Calculated properties

formula & symmetry & system & functional & theoretical band gap [eV] \\
\hline
M-type lutetium tantalate & C2/c, No. 15 & -0.5% uniaxial strain along [001] & DFT-r2SCAN & 4.62 \\